amorphous InGaZnO4 (cooled at 3 K/ps), O atom (bonded to 2 In and 1 Ga; to 3 In and 1 Ga without the defect; 2.94 Å from the defect) at an O vacancy holding one H (charge +1; as H on metal; the missing O was bonded to 1 In, 1 Ga and 2 Zn; nearest metals Zn at 1.8 Å, In at 2.2 Å, Zn at 2.3 Å, Zn at 3.0 Å and Ga at 3.1 Å) by HSE06 on r2SCAN geometries (remark: such values missed their lab check; a learned potential made the glass) => oxygen-17 quadrupolar coupling C_Q 3.86 MHz